{"formula": "AuLaO₂", "sg": "No. 166", "xc": "r2SCAN meta-GGA", "density ρ [g cm⁻³]": 7.82, "ΔE vs. competing phases [meV per atom]": 62}
{"formula": "LiHSe", "sg": "No. 40", "xc": "r2SCAN meta-GGA", "density ρ [g cm⁻³]": 2.62, "ΔE vs. competing phases [meV per atom]": -16, "atomization energy per atom [eV atom⁻¹]": 2.89}
{"formula": "Nb4WTe4", "sg": "I4/m", "xc": "r2SCAN meta-GGA", "density ρ [g cm⁻³]": 8.25, "atomization energy per atom [eV atom⁻¹]": 5.15}
{"formula": "TlF", "sg": "No. 225", "xc": "rev-vdW-DF2", "density ρ [g cm⁻³]": 8.45, "experiment": "TlF (orthorhombic, Pbcm): density = 8.36 g/cm³"}
{"formula": "Li2(BF4)F", "sg": "I41/amd", "xc": "r2SCAN meta-GGA", "density ρ [g cm⁻³]": 2.51, "ΔE vs. competing phases [meV per atom]": 25, "atomization energy per atom [eV atom⁻¹]": 4.86}
{"formula": "RbCuBr2", "sg": "P42/m", "xc": "r²SCAN+rVV10", "density ρ [g cm⁻³]": 3.27, "ΔE vs. competing phases [meV per atom]": 61, "atomization energy per atom [eV atom⁻¹]": 3.09}
{"formula": "B20 RuSi", "xc": "r2SCAN meta-GGA", "density ρ [g cm⁻³]": 8.24, "ΔE vs. competing phases [meV per atom]": -76, "atomization energy per atom [eV atom⁻¹]": 6.14, "experiment": "density = 8.25 g/cm³ (FeSi type)"}
{"formula": "OsSc₂", "sg": "No. 139", "xc": "r2SCAN meta-GGA", "density ρ [g cm⁻³]": 7.67, "atomization energy per atom [eV atom⁻¹]": 5.83, "total density of states (TDOS) at EF [per eV per atom]": 0.31}
{"formula": "Al₂SrSe₄", "sg": "No. 66", "xc": "r2SCAN meta-GGA", "density ρ [g cm⁻³]": 4.00, "ΔE vs. competing phases [meV per atom]": -80, "atomization energy per atom [eV atom⁻¹]": 4.20}
{"formula": "CdBr₂", "sg": "No. 186", "xc": "r²SCAN+rVV10", "density ρ [g cm⁻³]": 5.24, "ΔE vs. competing phases [meV per atom]": -110, "atomization energy per atom [eV atom⁻¹]": 2.48, "experiment": "CdBr2 (C19, R-3m): density = 5.192 g/cm³; CdBr2 (R-3m): cohesive energy = 2.27 eV per atom"}
{"formula": "HfZrAs", "sg": "I4/mmm", "xc": "r2SCAN meta-GGA", "density ρ [g cm⁻³]": 9.80, "ΔE vs. competing phases [meV per atom]": 62, "atomization energy per atom [eV atom⁻¹]": 5.90, "total density of states (TDOS) at EF [per eV per atom]": 0.50}
{"formula": "Li2BaMg2Si2", "sg": "R-3m", "xc": "r²SCAN+rVV10", "density ρ [g cm⁻³]": 2.72, "ΔE vs. competing phases [meV per atom]": -5, "atomization energy per atom [eV atom⁻¹]": 3.05, "total density of states (TDOS) at EF [per eV per atom]": 0.07}
{"formula": "Zn₃SbBr₃", "sg": "No. 6", "xc": "r²SCAN+rVV10", "density ρ [g cm⁻³]": 4.45, "ΔE vs. competing phases [meV per atom]": 47, "atomization energy per atom [eV atom⁻¹]": 2.38}
{"formula": "LiCeNS", "sg": "P4/nmm", "xc": "r²SCAN+rVV10", "density ρ [g cm⁻³]": 4.93, "ΔE vs. competing phases [meV per atom]": 31, "atomization energy per atom [eV atom⁻¹]": 5.24}
{"formula": "Cs₂BIBr₆", "sg": "No. 15", "xc": "r²SCAN+rVV10", "density ρ [g cm⁻³]": 4.19, "ΔE vs. competing phases [meV per atom]": 6, "atomization energy per atom [eV atom⁻¹]": 2.94}
{"formula": "ZrOSCl₆", "sg": "No. 2", "xc": "r²SCAN+rVV10", "density ρ [g cm⁻³]": 2.56, "ΔE vs. competing phases [meV per atom]": 6, "atomization energy per atom [eV atom⁻¹]": 3.72}
{"formula": "Cs2Rb2PtH4", "sg": "I4/mmm", "xc": "r²SCAN+rVV10", "density ρ [g cm⁻³]": 4.48, "ΔE vs. competing phases [meV per atom]": 48, "atomization energy per atom [eV atom⁻¹]": 2.40}
{"formula": "PdLi₂H₂", "sg": "No. 139", "xc": "r2SCAN meta-GGA", "density ρ [g cm⁻³]": 4.14, "ΔE vs. competing phases [meV per atom]": -27, "atomization energy per atom [eV atom⁻¹]": 2.85, "total density of states (TDOS) at EF [per eV per atom]": 0.07}
{"formula": "Cd₂AsO₄F", "sg": "No. 15", "xc": "r2SCAN meta-GGA", "density ρ [g cm⁻³]": 5.59, "ΔE vs. competing phases [meV per atom]": -36, "atomization energy per atom [eV atom⁻¹]": 3.82}
{"formula": "BaCN2", "sg": "Pnnm", "xc": "r²SCAN+rVV10", "density ρ [g cm⁻³]": 3.86, "ΔE vs. competing phases [meV per atom]": 25, "atomization energy per atom [eV atom⁻¹]": 5.85, "experiment": "BaCN2 (orthorhombic, Pn21a or Pnma): density = 3.11 g/cm³ (single crystal, X-ray density, X-ray diffraction)"}
{"formula": "PbGeBrF3", "sg": "P3m1", "xc": "r2SCAN meta-GGA", "density ρ [g cm⁻³]": 5.46, "atomization energy per atom [eV atom⁻¹]": 3.77}
{"formula": "CsCoTi2O6", "sg": "C2/m", "xc": "r²SCAN+rVV10", "density ρ [g cm⁻³]": 4.65, "ΔE vs. competing phases [meV per atom]": 22, "atomization energy per atom [eV atom⁻¹]": 5.96}
{"formula": "InCsO₂", "sg": "No. 122", "xc": "r2SCAN meta-GGA", "density ρ [g cm⁻³]": 5.52, "ΔE vs. competing phases [meV per atom]": 2, "atomization energy per atom [eV atom⁻¹]": 3.87}
{"formula": "SnBa₂I₆", "sg": "No. 157", "xc": "r²SCAN+rVV10", "density ρ [g cm⁻³]": 5.42, "atomization energy per atom [eV atom⁻¹]": 3.40}
{"formula": "Pd₆SiP", "sg": "No. 38", "xc": "r2SCAN meta-GGA", "density ρ [g cm⁻³]": 10.03, "ΔE vs. competing phases [meV per atom]": 31, "atomization energy per atom [eV atom⁻¹]": 4.61, "total density of states (TDOS) at EF [per eV per atom]": 0.33}
{"formula": "KC4N3", "sg": "R-3c", "xc": "r2SCAN meta-GGA", "density ρ [g cm⁻³]": 1.62, "ΔE vs. competing phases [meV per atom]": 284, "atomization energy per atom [eV atom⁻¹]": 5.62}
{"formula": "BiRbO₂", "sg": "No. 15", "xc": "r2SCAN meta-GGA", "density ρ [g cm⁻³]": 6.29}
{"formula": "AuCu₅S₄", "sg": "No. 81", "xc": "r2SCAN meta-GGA", "density ρ [g cm⁻³]": 6.62, "atomization energy per atom [eV atom⁻¹]": 3.65, "total density of states (TDOS) at EF [per eV per atom]": 0.836}
{"formula": "TiURb₂O₆", "sg": "No. 99", "xc": "r2SCAN meta-GGA", "density ρ [g cm⁻³]": 6.31, "atomization energy per atom [eV atom⁻¹]": 5.81}
{"formula": "ZnRb₄O₃", "sg": "No. 194", "xc": "r2SCAN meta-GGA", "density ρ [g cm⁻³]": 3.48, "ΔE vs. competing phases [meV per atom]": 162, "atomization energy per atom [eV atom⁻¹]": 2.79}
{"formula": "AlWTa₂C₂", "sg": "No. 194", "xc": "r2SCAN meta-GGA", "density ρ [g cm⁻³]": 12.71, "atomization energy per atom [eV atom⁻¹]": 7.41, "total density of states (TDOS) at EF [per eV per atom]": 0.469}
{"formula": "Y2SbS", "sg": "R-3m", "xc": "r2SCAN meta-GGA", "density ρ [g cm⁻³]": 5.43, "ΔE vs. competing phases [meV per atom]": 49, "total density of states (TDOS) at EF [per eV per atom]": 0.39}